DFT results

Compound	Space group	Case	Method	Remark	Conduction band minimum below the vacuum level [eV]	measured
ordered GeTe₀.₅Se₀.₅	-	2D sheet	DFT-PBEsol	-	3.43	-
CuPt-ordered In₀.₅Ga₀.₅Sb (112̄0)	-	thickness t = 8.9 Å	PBE+D3(BJ)	-	3.87	-
SnSiO4	Cmmm	(010) surface, 13.0 Å film	DFT-PBE	-	5.86	-
In3Se2S	-	sheet	SCAN	doubtful	4.33	-
SrCaPCl (110)	#123	thickness t = 15.2 Å	revPBE+D3(BJ)	-	2.25	-
PbCdS₂ (100)	#31	thickness t = 3.9 Å	DFT-PBEsol	-	3.87	-
ferroelectric lithium metaniobate (112̄0)	-	thickness t = 10.4 Å	DFT (LDA)	-	3.90	LiNbO3 (R3c): electron affinity = 1.5 eV
MgZn3S2Se2	P3m1	(11-20) surface, 10.0 Å film	PBEsol+D3	-	3.44	-